Calculated properties

formula; symmetry; method; volume [Å³/atom]
AsB4P2Sb; P-4m2, no. 115; DFT-r2SCAN; 13.6
BaO4Sr; C2/m, no. 12; DFT-PBEsol; 14.8